Computed values

We ran r²SCAN+U+rVV10 on C10H22CoN4O16P4 (P-1) and found that its heat of formation is -0.91 eV atom⁻¹.
We ran DFT-r2SCAN on Sc8PTe4Se3 (R-3m) and found that its heat of formation is -1.58 eV atom⁻¹.
When ScPd2Au6 (C2/m) is calculated with DFT-r2SCAN, the heat of formation is -0.40 eV atom⁻¹.
We ran DFT-r2SCAN on ThIn3 (Pm-3m) and found that its heat of formation is -0.46 eV atom⁻¹.